Al2AsIn4P5 in No. 6
functional: revPBE
calculated bandgap: 1.19 eV

(110) GeSiSn2 surface in No. 12, hydrogen-terminated film, 12.2 Å thick
functional: PET-OMAD-S (machine-learned potential)
surface energy referenced to the bulk and molecular H2: 0.452 J m-2

(100) antiferrodistortive O3SrTi surface, 10.9 Å slab
functional: LDA
specific surface energy: 1.32 J m-2

Co2HfSb2Ti in No. 160, neutral Hf-on-Sb antisite (Hf_{Sb}) (4-fold site), 24-atom supercell
functional: r2SCAN
total magnetization of the cell: 1 Bohr magnetons
maximum atom-resolved spin moment: 0.192 Bohr magnetons

(010) Fe4Ni surface in No. 69, 3.9 Å slab
functional: PBEsol
work function φ: 4.91 eV

H4LiNa3 in No. 221
functional: PBEsol
remark: doubtful: the cell and its end members may not have kept one structure
enthalpy of mixing ΔH_mix from the Fm-3m end members LiH and NaH: 42.65 meV/atom

Hf2S2TeSe, sheet
functional: PBE
remark: doubtful
work function φ: 4.98 eV

IrRhPd2 in C2/m
functional: PBEsol
volume: 14.1 Å3/atom

InN4Sc2Y in No. 47
functional: PBE
calculated widest DOS gap near the Fermi level EF: 0.630 eV
calculated HOMO-LUMO gap: 0.630 eV

AlGaGe2Li2 in No. 160
functional: PBE
lattice parameter along the a axis: 4.274 Å
cell length c: 20.91 Å

NaLiCl2 in R-3m, (11-20) surface, 11.3 Å film
functional: HSE06@PBE
calculated bandgap: 6.03 eV

orthorhombic tridymite (SiO2) in C2221
functional: PBEsol
calculated bandgap: 5.57 eV
lab value: SiO2 (quartz, P3121): band gap 9.0 eV (approximate)

HfTiO4 in P21212, (010) surface, 5.1 Å film
functional: rVV10
valence band maximum below the vacuum level: 6.83 eV

(110) Al2CuIr surface in No. 67, 4.3 Å slab
functional: r2SCAN
mean density of states in a window of roughly ±0.2 eV centred on EF: 0.541 states/eV per atom

Si7Ge in P-43m
functional: r2SCAN
bulk elastic modulus: 94 GPa

(11-20) Cd2SSe surface in No. 160, 6.4 Å slab
functional: PBE
EA: 4.18 eV